Calculated properties

compound  symmetry  case  functional  S (600 K, doping 1e+18 cm⁻³) [μV/K]  S (600 K, doping 1e+19 cm⁻³) [μV/K]  S (600 K, doping 1e+20 cm⁻³) [μV/K]  S (600 K, doping 1e+21 cm⁻³) [μV/K]
K3SbS4  No. 36  holes  r2SCAN + SOC  733  535  339  154
Ba2SeO5  I4mm  electrons  HSE06 + SOC  -527  -331  -151  -44